When a (001)-oriented surface of monoclinic lanthanum iridium oxide LaIrO4 (P21/c) (11.1 Å thick film) is calculated with GGA-PBEsol, the surface energy is 0.9 J/m².
We ran GGA-PBEsol on rhombohedral nickel selenide Ni2Se3 (R-3) and found that its lattice constant a is 6.195 Å, its lattice constant c is 14.96 Å, its density is 7.098 g/cm³, its mean distance to the nearest neighbour is 2.381 Å and its mean distance from Ni to its 6 nearest neighbours is 2.410 Å.
When the (100) surface of AuAgIn (I4mm) (10.7 Å film) is calculated with r2SCAN+SOC (remark: doubtful: it includes the strain energy of another functional's geometry), the surface energy is 0.8 J/m².
When triclinic Al21Si2P10As9 (P1) (middle pair) is calculated with GGA-PBEsol, the calculated widest gap near the Fermi level is 0.996 eV and the calculated gap between filled and empty levels is 0.000 eV.
When the (100) surface of MoCr3Rh4 (I4/mmm) (7.5 Å film) is calculated with GGA-PBEsol (remark: not the ground state; doubtful), the work function is 4.7 eV.
We ran WC on trigonal intermetallic PtNiAl3 (P3m1) and found that its density of states within about 0.2 eV of the Fermi level is 0.210 states/eV per atom.
When a (10-10)-oriented surface of hexagonal yttrium ruthenium indium germanide Y3RuIn3Ge2 (P-62m) (6.3 Å thick film) is calculated with MS0 (remark: doubtful: it includes the strain energy of another functional's geometry), the surface energy is 1.2 J/m².
We ran HSE on monoclinic ordered W0.8Mo0.2Si2 (C2/m) and found that its density of states within about 0.4 eV of the Fermi level is 0.061 states/eV per atom.
When SnPd7Te8 (Cm) (far pair) is calculated with rev-vdW-DF2, the density of states within about 0.4 eV of the Fermi level is 0.552 states/eV per atom.
When W substituting for Ta in K3Ta2BiO9 (P-3m1) (1 in 4) is calculated with mBEEF (remark: doubtful), the calculated widest gap near the Fermi level is 0.639 eV.
When a (11-20)-oriented surface of trigonal potassium lithium lutetium antimonide KLi2LuSb2 (P-3m1) (4.6 Å thick film) is calculated with GGA-PBEsol, the electron affinity is 2.7 eV.
We ran vdW-DF-C09 on a (001)-oriented surface of triclinic CuZn2P2O8 (P-1) (18.4 Å thick film) (remark: doubtful) and found that its work function is 6.6 eV.